Crystal  Symmetry  Case  Functional  Remark  Result  measured
CrTi2NbN4  R3m  -  TPSS  doubtful: it includes the strain energy of another functional's geometry  ΔHf -1.25 eV per atom  -
Nd2InNO3  I4mm  -  MACE-MPA-0 (machine-learned potential)  -  VRH shear modulus G 49.01 GPa; E_Hill 127.6 GPa; elastic stiffness coefficient c11 192.5 GPa; elastic stiffness coefficient c12 81.66 GPa; elastic stiffness coefficient c13 84.76 GPa; elastic stiffness coefficient c33 114.0 GPa  -
YMnFeSi2  F222  at 3 GPa  PET-OMat-S (machine-learned potential)  -  volume 15.0 Å3/atom  -
MgC2  P4_2/mnm  -  MGGAC  -  onset of the high-absorption region (α ≥ 10/μm) 5.309 eV; optical reflectivity at a wavelength of 589 nm 12.04 %; refractive index at a wavelength of 589 nm 2.063; Im(ñ) at 589 nm 0.000; refractive index at a wavelength of 193 nm 2.683; Im(ñ) at 193 nm 0.901  -
Sc4RhAu2Ga  R-3m  -  r2SCAN  -  elastic stiffness coefficient c33 194.5 GPa; elastic stiffness coefficient c44 35.28 GPa; Hill-averaged Poisson ratio 0.347; polycrystalline P-wave velocity 4.445 km s⁻¹; isotropic aggregate VS 2.149 km s⁻¹; θD from the mean sound velocity 271.5 K  -
BaPd2S4  P2_1/m  (001) in-plane biaxial strain of +0.8%  evGW0@PBEsol  -  computed band gap 1.69 eV  -
Co3Ge  Fm-3m  -  PBEsol+SOC  -  N(E) within ~0.2 eV of EF 1.357 states/eV per atom; highest spin moment of any atom 1.466 μB; max. abs. orbital moment on a single atom 0.130 μB  -
Gd2Cu2In  P4/mbm  -  r2SCAN  -  N(E) within ~0.2 eV of EF 0.522 states/eV per atom; VRH shear modulus G 36.31 GPa; E_Hill 93.73 GPa; elastic stiffness coefficient c11 113.3 GPa; elastic stiffness coefficient c12 52.07 GPa; elastic stiffness coefficient c13 61.01 GPa  -
Sr3RuFe2O9  P-3m1  +0.5% biaxial strain in the (11-20) plane  HSE06  -  computed band gap 0.00 eV  -
MnRh2Al  P4/mmm  -  HSE06  -  net spin moment 1.21 μ_B/atom  -
Co4AgRu5  P4/mmm  same cell size and shape as Co4AgAl5  PBEsol  -  net spin moment 0.55 μ_B/atom  -
K2Sn2O5  C2/m  -  PBEsol  -  ΔHf -1.60 eV per atom  -
ScB4Sb5  I-4  -  PBEsol  -  ΔHf 0.45 eV per atom  -
Hf3AlN  Cmcm  -  mBEEF  -  N(E) within ~0.2 eV of EF 0.469 states/eV per atom  -
ordered Mg0.25Zn0.75Se  P-43m  -  LDA  -  computed minimum vertical band gap 1.581 eV  -
MgO2  Pa-3  -  HSE06+BSE  -  electron–hole binding energy of the lowest direct excitonic state 3.454 eV; n(589 nm) with excitonic effects 1.764  -
Ba2ZrS2Te2  I4/mmm  under uniaxial strain of +1.5% in the [001] direction  mBEEF  -  computed minimum vertical band gap 0.498 eV  -
CaMg6La  P-6m2  -  PBEsol  -  lowest optical-branch frequency at the BZ center (negative for an imaginary mode) 52.16 cm-1  -
MgCePd2P2  P-3m1  same cell size and shape as MgCeNi2P2  HSE06  -  computed minimum vertical band gap 0.662 eV  -
Sr3MoO6  C2/m  at 10 GPa  GW (G₀W₀@r2SCAN)  -  computed minimum vertical band gap 4.308 eV; median optical transition energy 9.765 eV  -
HfO2  Pbcn  under uniaxial strain of -0.75% in the [001] direction  evGW@r2SCAN  -  computed band gap 7.36 eV  unstrained HfO2 (phase not stated): band gap 5.68 eV
Cd4ZnHgS6  P1  -  mTASK  -  computed band gap 2.44 eV  -
GaSiO3  P-31m  +0.75% shear, axes [1-100] and [0001]  GW (G₀W₀@HSE06)  -  computed band gap 6.85 eV  -
InGa2Al3Sb6  R3  -  PET-MAD-S 1.6+D3(BJ) (machine-learned potential)  -  elastic stiffness coefficient c44 21.99 GPa; Hill-averaged Poisson ratio 0.274; Vickers hardness (empirical model) 4.050 GPa; polycrystalline P-wave velocity 4.165 km s⁻¹; isotropic aggregate VS 2.322 km s⁻¹; θD from the mean sound velocity 248.7 K  -
cubic perovskite SrFeO3  Pm-3m  -  optPBE-vdW  -  N(E) within ~0.2 eV of EF 0.240 states/eV per atom; electron spin polarization in an energy window around EF -31.65 %; highest spin moment of any atom 2.798 μB  ordered moment 2.7 μB (cubic perovskite, for Fe, spiral order, near-stoichiometric oxygen)
Mn2HfTeO8  Cmmm  -  MS-PBEl  -  ΔHf -1.89 eV per atom  -
Rb4AuH3  Fmmm  -  PBEsol  doubtful: the cells may differ in a second way, such as a distortion that only some of them made, so their differences needn't come from the stated change  computed minimum vertical band gap 1.849 eV  -
KAcFeH6  P3m1  -  DD-r2SCANH  -  computed band gap 3.30 eV  -
Fe6CoNi5  P2/m  -  PET-OMat-S (machine-learned potential)  -  volume 11.2 Å3/atom  -
PbSnMgTe3  C2/m  C2 order with 57% unlike pairs  HSE06  doubtful: a label or description may not fit the structure that was computed  ΔHf -0.55 eV per atom  -
Ba4NiAgO8  Cmmm  under uniaxial strain of +2% in the [100] direction  LDA  -  net spin moment 0.06 μ_B/atom  -
Fe5Tl  P4/mmm  -  HSE06  -  N(E) within ~0.2 eV of EF 0.352 states/eV per atom; electron spin polarization in an energy window around EF -37.37 %; highest spin moment of any atom 2.955 μB  -